DFT results

Compound  System  Theory  Remark  Result
CH$_{4}$ adsorbed at the bare ($\bar{1}$11) face of monoclinic HfO$_{2}$  intact molecule, surface coverage 0.76 nm^-2  r2SCAN+rVV10  -  total Bader charge summed over the adsorbate atoms, net of nuclear charge 0.01 e; adsorption-induced vacuum level shift -0.17 eV
clean (110) facet of W  MoO2Cl2 adsorbed on a full inhibitor layer of acetylacetone (enol) (bound by Hacac → C5H7O2* + ½ H2; 2.7 per nm²), cell footprint 1.48 nm²  r2SCAN+rVV10  it binds more strongly between the inhibitors  shortest distance from the molecule's O to an inhibitor's H 2.28 angstrom; vertical distance of the precursor's Mo above the undisturbed layer's highest heavy atom 2.4 angstrom; net Bader charge on the adsorbed molecule -0.38 e
H loss from cyclo[C(CH$_{2}$CH$_{3}$)CH$_{2}$CH$_{2}$CH$_{2}$CH$_{2}$]* to the surface, giving cyclo[C(CH$_{2}$CH$_{3}$)CH$_{2}$CH$_{2}$CH$_{2}$CH]* + H*, on Ir(211)  -  optB88-vdW//rev-vdW-DF2  the same calculation in rev-vdW-DF2 missed its lab check  intrinsic activation energy of the surface step, from the adsorbed reactant 0.06 eV
OH⁻-mediated Ga–As bond scission in the GaAs model cluster Ga(OH)$_{2}$(H$_{2}$O)-AsH$_{2}$ in water  1 further explicit water, etchant at 1 mol/L, hydrolysis  PBE0-D3(BJ)/SMD//B3LYP-D4  this method missed its lab check; includes the metal's uptake of water; the metal may hold too few waters; with so few waters the separated reactants lie too high, so the etchant seems too reactive  ΔG of the reactant complex vs. separated reactants (25 °C) -69.9 kJ/mol; Gibbs free energy of the first transition state (Ga-O bond formation and Ga-As bond cleavage) relative to the separated reactants at 25 °C 23.8 kJ/mol; Gibbs energy of the intermediate relative to the separated reactants (with the bond broken and no new group other than water on the metal, 25 °C) 4.2 kJ/mol; relative Gibbs energy of the post-reaction complex (25 °C, separated reactants as zero) -59.2 kJ/mol
OH-terminated α-quartz SiO$_{2}$(0001) with 9.7 OH nm⁻² as geminal silanols  surface O atom (bonded to H and Si, and to Ta of the adsorbate; donating an H bond to O; 0.2 Å above the adsorbate-free surface's top heavy atom) beside intact adsorbed TaCl5, coverage 0.70 × 10¹⁴ cm⁻²  PBEsol ΔSCF on r2SCAN+rVV10 geometries  its lab check passed, but had no case like this  O 1s binding energy (referenced to the vacuum level of the adsorbate-free surface, calibrated to one measured line) 538.97 eV; O 1s BE shift from the substrate signal 0.99 eV
electron-induced heterolytic cleavage P(O)H$_{2}$ → PH$_{2}$⁺ + O⁻ in the gas phase  -  CCSD(T)//ωB97X-D3(BJ)  not checked against measurements  thermochemical threshold E$_{th}$(0 K) 12.96 eV
interface formed by the (0001) surface of hcp ruthenium and the (111) surface of fcc aluminum  stacking listed from the bottom, up to 2.2% strain, close-packed rows aligned  DFT-r2SCAN  this method missed its lab check; an idealized interface  work of adhesion between the lower Ru and the upper Al 4.86 J m⁻²
4H-SiC  Fe-for-Si substitution, 4H polytype, charge +1, spin 3/2, on the hexagonal site of Si, about C3v symmetry, nucleus: Si with 4 C at 1.88 to 1.89 Å, 3.08 Å from the atom with the most spin, mean of 3 alike  DFT-HSE06  the ground state is unsure  local spin population from Voronoi analysis 0.016 electrons; s-projected spin magnetization within the atom's PAW sphere 0.001 electrons; spin-up minus spin-down p occupation in the atom's PAW sphere 0.003 electrons; d-orbital spin population in the atom's PAW sphere 0.004 electrons